Simulation summary

We ran r2SCAN shifted to the HSE06 gap on trigonal PdGeF6 (space group P-31c, #163) and found that its energy at which direct absorption first reaches 1 per micrometre is 4.37 eV, its calculated absorption onset relative to the band gap is 0.05 eV, its energy at which direct absorption first reaches 10 per micrometre is 4.61 eV, its absorption coefficient at 589 nm from direct transitions is 0.00 per μm and its η_max of an ideal 0.5 μm thick solar cell (direct transitions only) is 0.0 %.

We ran r2SCAN+U shifted to the HSE06 gap on rhombohedral KCrO2 (space group R-3m, #166) and found that its energy at which direct absorption first reaches 1 per micrometre is 4.73 eV, its calculated absorption onset relative to the band gap is 0.17 eV, its energy at which direct absorption first reaches 10 per micrometre is 5.00 eV, its absorption coefficient at 589 nm from direct transitions is 0.00 per μm and its η_max of an ideal 0.5 μm thick solar cell (direct transitions only) is 0.0 %.

We ran r2SCAN shifted to the HSE06 gap on rhombohedral RbNa6SbO6 (space group R-3m, #166) and found that its energy at which direct absorption first reaches 1 per micrometre is 4.05 eV, its calculated absorption onset relative to the band gap is 0.56 eV, its energy at which direct absorption first reaches 10 per micrometre is 4.63 eV, its absorption coefficient at 589 nm from direct transitions is 0.00 per μm and its η_max of an ideal 0.5 μm thick solar cell (direct transitions only) is 0.0 %.

When C15H19N (space group P-1) is calculated with r2SCAN+rVV10 shifted to the HSE06 gap, the energy at which direct absorption first reaches 1 per micrometre is 4.76 eV, the calculated absorption onset relative to the band gap is 0.05 eV, the energy at which direct absorption first reaches 10 per micrometre is 5.86 eV, the absorption coefficient at 589 nm from direct transitions is 0.00 per μm and the η_max of an ideal 0.5 μm thick solar cell (direct transitions only) is 0.0 %.

We ran r2SCAN shifted to the HSE06 gap on NaAcOCl2 (space group P4/nmm) and found that its energy at which direct absorption first reaches 1 per micrometre is 6.23 eV, its calculated absorption onset relative to the band gap is 0.35 eV, its energy at which direct absorption first reaches 10 per micrometre is 7.18 eV, its absorption coefficient at 589 nm from direct transitions is 0.00 per μm and its η_max of an ideal 0.5 μm thick solar cell (direct transitions only) is 0.0 %.

We ran r2SCAN shifted to the HSE06 gap on triclinic K2Se2O5 (space group P1, #1) and found that its energy at which direct absorption first reaches 1 per micrometre is 5.17 eV, its calculated absorption onset relative to the band gap is 0.30 eV, its energy at which direct absorption first reaches 10 per micrometre is 5.19 eV, its absorption coefficient at 589 nm from direct transitions is 0.00 per μm and its η_max of an ideal 0.5 μm thick solar cell (direct transitions only) is 0.0 %.

We ran r2SCAN shifted to the HSE06 gap on LiAgPtF6 (space group P-31c) and found that its energy at which direct absorption first reaches 1 per micrometre is 3.63 eV, its calculated absorption onset relative to the band gap is 0.09 eV, its energy at which direct absorption first reaches 10 per micrometre is 3.69 eV, its absorption coefficient at 589 nm from direct transitions is 0.00 per μm and its η_max of an ideal 0.5 μm thick solar cell (direct transitions only) is 0.8 %.

We ran r2SCAN+U shifted to the HSE06 gap on triclinic Na2NiSi4O10 (space group P-1, #2) and found that its energy at which direct absorption first reaches 1 per micrometre is 5.83 eV, its calculated absorption onset relative to the band gap is 1.00 eV, its energy at which direct absorption first reaches 10 per micrometre is 6.95 eV, its absorption coefficient at 589 nm from direct transitions is 0.00 per μm and its η_max of an ideal 0.5 μm thick solar cell (direct transitions only) is 0.0 %.

We ran r2SCAN+U shifted to the HSE06 gap on Ba4SrMn2O9 (space group P321) and found that its energy at which direct absorption first reaches 1 per micrometre is 4.07 eV, its calculated absorption onset relative to the band gap is 0.07 eV, its energy at which direct absorption first reaches 10 per micrometre is 4.20 eV, its absorption coefficient at 589 nm from direct transitions is 0.00 per μm and its η_max of an ideal 0.5 μm thick solar cell (direct transitions only) is 0.0 %.

We ran r2SCAN+rVV10 shifted to the HSE06 gap on C14H9N3O3 (space group P21) and found that its energy at which direct absorption first reaches 1 per micrometre is 3.13 eV, its calculated absorption onset relative to the band gap is 0.09 eV, its energy at which direct absorption first reaches 10 per micrometre is 3.96 eV, its absorption coefficient at 589 nm from direct transitions is 0.00 per μm and its η_max of an ideal 0.5 μm thick solar cell (direct transitions only) is 2.6 %.

When Sr(O2)Br2 (space group C2/m) is calculated with r2SCAN+rVV10 shifted to the HSE06 gap, the energy at which direct absorption first reaches 1 per micrometre is 4.70 eV, the calculated absorption onset relative to the band gap is 0.01 eV, the energy at which direct absorption first reaches 10 per micrometre is 7.60 eV, the absorption coefficient at 589 nm from direct transitions is 0.00 per μm and the η_max of an ideal 0.5 μm thick solar cell (direct transitions only) is 0.0 %.

When orthorhombic SrBiO2I (space group Cmcm, #63) is calculated with r2SCAN shifted to the HSE06 gap, the energy at which direct absorption first reaches 1 per micrometre is 4.34 eV, the calculated absorption onset relative to the band gap is 0.48 eV, the energy at which direct absorption first reaches 10 per micrometre is 4.84 eV, the absorption coefficient at 589 nm from direct transitions is 0.00 per μm and the η_max of an ideal 0.5 μm thick solar cell (direct transitions only) is 0.0 %.

When monoclinic Na2CeAcSe4 (space group P2/m, #10) is calculated with r2SCAN+rVV10 shifted to the HSE06 gap, the energy at which direct absorption first reaches 1 per micrometre is 3.60 eV, the calculated absorption onset relative to the band gap is 0.66 eV, the energy at which direct absorption first reaches 10 per micrometre is 4.97 eV, the absorption coefficient at 589 nm from direct transitions is 0.00 per μm and the η_max of an ideal 0.5 μm thick solar cell (direct transitions only) is 1.9 %.

We ran r2SCAN shifted to the HSE06 gap on RbK2GdTa2O8 (space group P-3m1) and found that its energy at which direct absorption first reaches 1 per micrometre is 6.07 eV, its calculated absorption onset relative to the band gap is 0.26 eV, its energy at which direct absorption first reaches 10 per micrometre is 6.48 eV, its absorption coefficient at 589 nm from direct transitions is 0.00 per μm and its η_max of an ideal 0.5 μm thick solar cell (direct transitions only) is 0.0 %.

We ran r2SCAN+U shifted to the HSE06 gap on monoclinic FeAsO4 and found that its energy at which direct absorption first reaches 1 per micrometre is 4.19 eV, its calculated absorption onset relative to the band gap is 0.08 eV, its energy at which direct absorption first reaches 10 per micrometre is 4.40 eV, its absorption coefficient at 589 nm from direct transitions is 0.00 per μm and its η_max of an ideal 0.5 μm thick solar cell (direct transitions only) is 0.0 %.

We ran r2SCAN+rVV10 shifted to the HSE06 gap on triclinic C20H22CuN4O8 (space group P-1, #2) and found that its energy at which direct absorption first reaches 1 per micrometre is 4.45 eV, its calculated absorption onset relative to the band gap is 1.14 eV, its energy at which direct absorption first reaches 10 per micrometre is 4.74 eV, its absorption coefficient at 589 nm from direct transitions is 0.00 per μm and its η_max of an ideal 0.5 μm thick solar cell (direct transitions only) is 0.1 %.

We ran r2SCAN shifted to the HSE06 gap on Cu4(NH3)(CN2)2 (space group P63mc) and found that its energy at which direct absorption first reaches 1 per micrometre is 3.14 eV, its calculated absorption onset relative to the band gap is 0.03 eV, its energy at which direct absorption first reaches 10 per micrometre is 3.35 eV, its absorption coefficient at 589 nm from direct transitions is 0.00 per μm and its η_max of an ideal 0.5 μm thick solar cell (direct transitions only) is 3.1 %.

When monoclinic Cu3Ti2Ta2O12 (space group C2/m, #12) is calculated with r2SCAN shifted to the HSE06 gap, the energy at which direct absorption first reaches 1 per micrometre is 3.63 eV, the calculated absorption onset relative to the band gap is 0.37 eV, the energy at which direct absorption first reaches 10 per micrometre is 3.68 eV, the absorption coefficient at 589 nm from direct transitions is 0.00 per μm and the η_max of an ideal 0.5 μm thick solar cell (direct transitions only) is 1.0 %.

We ran r2SCAN shifted to the HSE06 gap on monoclinic Rb2Ca2Si3O9 (space group Pc, #7) and found that its energy at which direct absorption first reaches 1 per micrometre is 6.48 eV, its calculated absorption onset relative to the band gap is 0.68 eV, its energy at which direct absorption first reaches 10 per micrometre is 7.56 eV, its absorption coefficient at 589 nm from direct transitions is 0.00 per μm and its η_max of an ideal 0.5 μm thick solar cell (direct transitions only) is 0.0 %.

We ran r2SCAN+rVV10 shifted to the HSE06 gap on triclinic K3Nd(C2O4)3·3H2O (space group P-1, #2) (remark: 4f levels left out) and found that its energy at which direct absorption first reaches 1 per micrometre is 5.25 eV, its calculated absorption onset relative to the band gap is 0.32 eV, its energy at which direct absorption first reaches 10 per micrometre is 6.37 eV, its absorption coefficient at 589 nm from direct transitions is 0.00 per μm and its η_max of an ideal 0.5 μm thick solar cell (direct transitions only) is 0.0 %.

We ran r2SCAN+rVV10 shifted to the HSE06 gap on monoclinic C18H14N4OS (space group P21, #4) and found that its energy at which direct absorption first reaches 1 per micrometre is 3.45 eV, its calculated absorption onset relative to the band gap is 0.01 eV, its energy at which direct absorption first reaches 10 per micrometre is 3.61 eV, its absorption coefficient at 589 nm from direct transitions is 0.00 per μm and its η_max of an ideal 0.5 μm thick solar cell (direct transitions only) is 1.4 %.

We ran r2SCAN+rVV10 shifted to the HSE06 gap on orthorhombic CsErZnSe3 (space group Cmcm, #63) (remark: 4f levels left out) and found that its energy at which direct absorption first reaches 1 per micrometre is 3.20 eV, its calculated absorption onset relative to the band gap is 0.15 eV, its energy at which direct absorption first reaches 10 per micrometre is 3.80 eV, its absorption coefficient at 589 nm from direct transitions is 0.00 per μm and its η_max of an ideal 0.5 μm thick solar cell (direct transitions only) is 2.5 %.

When trigonal Rb2MgNiH6 (space group P-3m1, #164) is calculated with r2SCAN shifted to the HSE06 gap, the energy at which direct absorption first reaches 1 per micrometre is 2.88 eV, the calculated absorption onset relative to the band gap is 0.11 eV, the energy at which direct absorption first reaches 10 per micrometre is 2.96 eV, the absorption coefficient at 589 nm from direct transitions is 0.00 per μm and the η_max of an ideal 0.5 μm thick solar cell (direct transitions only) is 5.7 %.

We ran r2SCAN+U shifted to the HSE06 gap on trigonal NaZnMoF6 (space group P-31c, #163) and found that its energy at which direct absorption first reaches 1 per micrometre is 5.22 eV, its calculated absorption onset relative to the band gap is 0.99 eV, its energy at which direct absorption first reaches 10 per micrometre is 7.44 eV, its absorption coefficient at 589 nm from direct transitions is 0.00 per μm and its η_max of an ideal 0.5 μm thick solar cell (direct transitions only) is 0.0 %.